Simulation summary

Compound & Symmetry & Method & Result \\
\hline
Y-Zn-Al compound Y$_2$ZnAl$_3$ & R$\bar{3}$m & r2SCAN meta-GGA & surface energy of the most stable facet and termination 1.30 J m-2 \\
Ta$_3$SiTe$_6$ & Pnma & r²SCAN+rVV10 & surface energy of the most stable facet and termination 0.19 J m-2; WF of the most easily formed facet in its most stable termination 4.81 eV \\
La-Pd-In compound La$_2$Pd$_2$In & P4/mbm & r²SCAN+rVV10 & surface energy of the most stable facet and termination 1.04 J m-2; WF of the most easily formed facet in its most stable termination 2.87 eV \\
rock-salt HfN & Fm-3m & DFT (PBEsol) & surface energy of the most stable facet and termination 1.66 J m-2; WF of the most easily formed facet in its most stable termination 2.33 eV \\
Ti2Mo2C3 & R-3m & r2SCAN meta-GGA & surface energy of the most stable facet and termination 1.83 J m-2; WF of the most easily formed facet in its most stable termination 4.19 eV \\
Sc$_4$PS$_3$ & I4/mmm & r2SCAN meta-GGA & surface energy of the most stable facet and termination 0.64 J m-2; WF of the most easily formed facet in its most stable termination 2.68 eV \\
Zr$_6$As$_2$O & C2/m & r2SCAN meta-GGA & surface energy of the most stable facet and termination 1.46 J m-2; WF of the most easily formed facet in its most stable termination 3.75 eV \\
rock-salt LaS & Fm$\bar{3}$m & r²SCAN+rVV10 & surface energy of the most stable facet and termination 0.80 J m-2; WF of the most easily formed facet in its most stable termination 2.13 eV \\
Ca$_3$Cu$_4$Ge$_4$ (calcium copper germanide) & Immm & r²SCAN+rVV10 & surface energy of the most stable facet and termination 0.73 J m-2; WF of the most easily formed facet in its most stable termination 2.62 eV \\
Hf-Ta-Ru compound Hf$_3$TaRu$_4$ & P4/mmm & r2SCAN meta-GGA & surface energy of the most stable facet and termination 2.31 J m-2; WF of the most easily formed facet in its most stable termination 4.47 eV \\
Hf$_3$Te (hafnium telluride) & P4/nmm & r2SCAN meta-GGA & surface energy of the most stable facet and termination 0.07 J m-2; WF of the most easily formed facet in its most stable termination 4.04 eV \\
V4GaGeC2 & P-6m2 & r2SCAN meta-GGA & surface energy of the most stable facet and termination 1.52 J m-2; WF of the most easily formed facet in its most stable termination 5.50 eV \\
Hf-Pd-Ag compound Hf$_4$PdAg & P4/mmm & r2SCAN meta-GGA & surface energy of the most stable facet and termination 1.12 J m-2; WF of the most easily formed facet in its most stable termination 3.94 eV \\
Hf$_2$Zr$_2$N$_3$ (hafnium zirconium nitride) & C2/m & r2SCAN meta-GGA & surface energy of the most stable facet and termination 2.03 J m-2; WF of the most easily formed facet in its most stable termination 3.47 eV \\
B2 FeCo & Pm$\bar{3}$m & r2SCAN meta-GGA & surface energy of the most stable facet and termination 2.67 J m-2; WF of the most easily formed facet in its most stable termination 4.92 eV \\
HfZrC$_2$ (hafnium zirconium carbide) & P4/mmm & r2SCAN meta-GGA & surface energy of the most stable facet and termination 1.68 J m-2; WF of the most easily formed facet in its most stable termination 3.93 eV \\